{"compound": "amorphous HfO2 with 6.7 OH per nm², carrying the product of O-H* + RuO4 → O-RuO3(OH)*", "system": "reaction RuO3(OH)* + H2 → RuHO2(OH)2*, lateral cell area 1.19 nm², under 10 Pa of gas", "method": "transition-state theory on HSE06-D3(BJ)//r²SCAN+rVV10", "remark": "not checked against measurements; its electronic state is in doubt; one patch of a glass that a learned potential made; other bonds change too; the product can fall back, so it assumes a further step that takes 1 s; with estimated vibrations", "log₁₀ of the net reaction rate per surface site (s⁻¹) at 150 °C, side reactions ignored": -13.2, "log₁₀ of the net reaction rate per surface site (s⁻¹) at 250 °C, side reactions ignored": -10.1, "log₁₀ of the net reaction rate per surface site (s⁻¹) at 350 °C, side reactions ignored": -7.9, "log₁₀ of the net reaction rate per surface site (s⁻¹) at 450 °C, side reactions ignored": -6.7}
{"compound": "NH₂/NH-terminated amorphous Si₃N₄ (4.3 NH₂/nm², 4.3 NH/nm²)", "system": "reaction NH2* + imidazole → N2C3H3* + NH3, lateral cell area 1.16 nm², under 10 Pa of gas", "method": "transition-state theory on r²SCAN+rVV10", "remark": "this method missed its lab check on sticking probabilities; its edge-sharing tetrahedra may be unusually reactive; one patch of a glass that a learned potential made; other bonds change too; the slab has a lower form; with estimated vibrations", "log₁₀ of the net reaction rate per surface site (s⁻¹) at 150 °C, side reactions ignored": -10.4, "log₁₀ of the net reaction rate per surface site (s⁻¹) at 250 °C, side reactions ignored": -8.5, "log₁₀ of the net reaction rate per surface site (s⁻¹) at 350 °C, side reactions ignored": -7.2, "log₁₀ of the net reaction rate per surface site (s⁻¹) at 450 °C, side reactions ignored": -6.3}
{"compound": "OH-terminated amorphous SiO₂ (4.1 OH nm⁻²)", "system": "reaction Ru(tmm)(CO)3 → Ru(tmm)(CO)2* + CO (Ru(tmm)(CO)3 = tricarbonyl(trimethylenemethane)ruthenium) at a full inhibitor layer of (dimethylamino)trimethylsilane (bound by SiMe3(NMe2) + H* → SiC3H9* + C2H7N; 2.8 per nm²), lateral cell area 1.45 nm², under 10 Pa of gas", "method": "transition-state theory on HSE06-D3(BJ)//r²SCAN+rVV10", "remark": "not checked against measurements; from a constrained structure, not a true saddle; one patch of a glass that a learned potential made; the final products' energy is unknown; the slab has a lower form; with estimated vibrations", "log₁₀ of the net reaction rate per surface site (s⁻¹) at 150 °C, side reactions ignored": -36.6, "log₁₀ of the net reaction rate per surface site (s⁻¹) at 250 °C, side reactions ignored": -29.9, "log₁₀ of the net reaction rate per surface site (s⁻¹) at 350 °C, side reactions ignored": -25.4}
{"compound": "bare (110) face of molybdenum", "system": "reaction Mo(NtBu)2(NMe2)2 → Mo(NtBu)(NMe2)2* + NtBu* (Mo(NtBu)2(NMe2)2 = bis(tert-butylimido)bis(dimethylamido)molybdenum) at a full inhibitor layer of trimethoxy(propyl)silane (bound by Si(nPr)(OMe)3 → SiC5H13O2* + CH2O* + ½ H2; 2.0 per nm²), less one molecule per cell,, lateral cell area 1.54 nm², under 10 Pa of gas", "method": "transition-state theory on rev-vdW-DF2//r²SCAN+rVV10", "remark": "not checked against measurements; a structure isn't fully relaxed; from a constrained structure, not a true saddle; the final products' energy is unknown; the inhibitors move aside, over an unknown barrier; the top may be a constrained point on the way into the layer; with estimated vibrations", "log₁₀ of the net reaction rate per surface site (s⁻¹) at 150 °C, side reactions ignored": -43.7, "log₁₀ of the net reaction rate per surface site (s⁻¹) at 250 °C, side reactions ignored": -36.5, "log₁₀ of the net reaction rate per surface site (s⁻¹) at 350 °C, side reactions ignored": -31.6}
{"compound": "bare Cu(111)", "system": "reaction HfCl4 → HfCl3* + Cl* at a full inhibitor layer of pyridine (bound by pyridine → C5H4N* + ½ H2; 4.7 per nm²), 1.48 nm² cell, gas at 10 Pa", "method": "transition-state theory on optB88-vdW//r²SCAN+rVV10", "remark": "not checked against measurements; the inhibitors move aside, over an unknown barrier; the product can fall back, so it assumes a further step that takes 1 s; with estimated vibrations", "log₁₀ of the net reaction rate per surface site (s⁻¹) at 150 °C, side reactions ignored": -19.4, "log₁₀ of the net reaction rate per surface site (s⁻¹) at 250 °C, side reactions ignored": -18.0, "log₁₀ of the net reaction rate per surface site (s⁻¹) at 350 °C, side reactions ignored": -17.0}
{"compound": "bare W(110)", "system": "reaction RuCpEt(CO)2 → Ru(C5H5)(CO)2* + Et* (RuCpEt(CO)2 = dicarbonyl(cyclopentadienyl)(ethyl)ruthenium), 1.13 nm² cell, gas at 10 Pa", "method": "transition-state theory on optB88-vdW//r²SCAN+rVV10", "remark": "r2SCAN+rVV10 missed its lab check on sticking probabilities; with estimated vibrations", "log₁₀ of the net reaction rate per surface site (s⁻¹) at 150 °C, side reactions ignored": 4.2, "log₁₀ of the net reaction rate per surface site (s⁻¹) at 250 °C, side reactions ignored": 4.2, "log₁₀ of the net reaction rate per surface site (s⁻¹) at 350 °C, side reactions ignored": 4.1, "log₁₀ of the net reaction rate per surface site (s⁻¹) at 450 °C, side reactions ignored": 4.1}
{"compound": "bare (0001) face of ruthenium", "system": "reaction Hf(OtBu)4 → Hf(OtBu)3* + OtBu* (Hf(OtBu)4 = tetrakis(tert-butoxo)hafnium) at a full inhibitor layer of (dimethylamino)trimethylsilane (bound by SiMe3(NMe2) → SiC5H14N* + ½ H2; 1.9 per nm²), less one molecule per cell,, lateral cell area 1.57 nm², under 10 Pa of gas", "method": "transition-state theory on optB88-vdW//r²SCAN+rVV10", "remark": "not checked against measurements; an unconfirmed saddle; the product can fall back, so it assumes a further step that takes 1 s; with estimated vibrations", "log₁₀ of the net reaction rate per surface site (s⁻¹) at 150 °C, side reactions ignored": -13.5, "log₁₀ of the net reaction rate per surface site (s⁻¹) at 250 °C, side reactions ignored": -14.1, "log₁₀ of the net reaction rate per surface site (s⁻¹) at 350 °C, side reactions ignored": -14.6}
{"compound": "OH-terminated amorphous Al₂O₃ (7.2 OH nm⁻²)", "system": "reaction O-[C4H12NSi]* + Mo(NtBu)2(NMe2)2 → O-Mo(NtBu)2(NMe2)* + [C4H12NSi]NMe2 (Mo(NtBu)2(NMe2)2 = bis(tert-butylimido)bis(dimethylamido)molybdenum) at a full inhibitor layer of bis(dimethylamino)dimethylsilane (bound by SiMe2(NMe2)2 + H* → SiC4H12N* + C2H7N; 1.8 per nm²), lateral cell area 1.11 nm², under 10 Pa of gas", "method": "transition-state theory on optB88-vdW//r²SCAN+rVV10", "remark": "not checked against measurements; a higher saddle may lie on the way; an unconfirmed saddle; crowded by its periodic images; one patch of a glass that a learned potential made; the separated products may be too high; the slab has a lower form; with estimated vibrations", "log₁₀ of the net reaction rate per surface site (s⁻¹) at 150 °C, side reactions ignored": -35.6, "log₁₀ of the net reaction rate per surface site (s⁻¹) at 250 °C, side reactions ignored": -30.0, "log₁₀ of the net reaction rate per surface site (s⁻¹) at 350 °C, side reactions ignored": -26.2}
{"compound": "Cu₂O(100) with 5.6 bridging OH/nm² (model of native copper oxide)", "system": "reaction C4H12NOSi* + H2 → C4H13NOSi + H* at a full inhibitor layer of bis(dimethylamino)dimethylsilane (bound by SiMe2(NMe2)2 + H* → SiC4H12N* + C2H7N; 1.4 per nm²), lateral cell area 1.43 nm², under 10 Pa of gas", "method": "transition-state theory on r²SCAN+rVV10", "remark": "this method missed its lab check on layers' densities and losses", "log₁₀ of the net reaction rate per surface site (s⁻¹) at 150 °C, side reactions ignored": -7.9, "log₁₀ of the net reaction rate per surface site (s⁻¹) at 250 °C, side reactions ignored": -5.9, "log₁₀ of the net reaction rate per surface site (s⁻¹) at 350 °C, side reactions ignored": -4.6, "log₁₀ of the net reaction rate per surface site (s⁻¹) at 450 °C, side reactions ignored": -3.6}
{"compound": "clean TiN (100) facet", "system": "reaction MoCl5 → MoCl5* (between the inhibitors) at a full inhibitor layer of 1-hexyne (bound by BuCCH → C6H9* + ½ H2; 5.6 per nm²), lateral cell area 1.78 nm², under 10 Pa of gas", "method": "transition-state theory on r²SCAN+rVV10", "remark": "not checked against measurements; from a constrained structure, not a true saddle; other bonds change too; the adsorbed precursor is ionized, so this holds only at about one per cell; the inhibitors move aside, over an unknown barrier; the product can fall back, so it assumes a further step that takes 1 s; the top may be a constrained point on the way into the layer; with estimated vibrations", "log₁₀ of the net reaction rate per surface site (s⁻¹) at 250 °C, side reactions ignored": 1.7, "log₁₀ of the net reaction rate per surface site (s⁻¹) at 400 °C, side reactions ignored": 1.1, "log₁₀ of the net reaction rate per surface site (s⁻¹) at 550 °C, side reactions ignored": -0.5}
{"compound": "dimerized Si(100)-(2×1) slab bearing one NH₂ per dimer along one side of the row and one H per dimer along the other", "system": "reaction Si-H* + SiMe3(NMe2) → Si-SiMe3* + HNMe2 (SiMe3(NMe2) = (dimethylamino)trimethylsilane), lateral cell area 1.18 nm², under 10 Pa of gas", "method": "transition-state theory on r²SCAN+rVV10", "remark": "this method missed its lab check on sticking probabilities; a higher saddle may lie on the way; the saddle covers only part of the step; with estimated vibrations", "log₁₀ of the net reaction rate per surface site (s⁻¹) at 150 °C, side reactions ignored": -15.5, "log₁₀ of the net reaction rate per surface site (s⁻¹) at 250 °C, side reactions ignored": -13.2, "log₁₀ of the net reaction rate per surface site (s⁻¹) at 350 °C, side reactions ignored": -11.6, "log₁₀ of the net reaction rate per surface site (s⁻¹) at 450 °C, side reactions ignored": -10.5}
{"compound": "amorphous Ta2O5 with 4.7 OH per nm²", "system": "reaction O-H* + HfCl4 → O-HfCl3* + HCl at a full inhibitor layer of acetylacetone (enol) (bound by Hacac + OH* → C5H7O2* + H2O; 3.1 per nm²), 1.27 nm² cell, gas at 10 Pa", "method": "transition-state theory on HSE06-D3(BJ)//r²SCAN+rVV10", "remark": "not checked against measurements; one patch of a glass that a learned potential made; the slab has a lower form; with estimated vibrations", "log₁₀ of the net reaction rate per surface site (s⁻¹) at 150 °C, side reactions ignored": 4.0, "log₁₀ of the net reaction rate per surface site (s⁻¹) at 250 °C, side reactions ignored": 4.1, "log₁₀ of the net reaction rate per surface site (s⁻¹) at 350 °C, side reactions ignored": 4.1}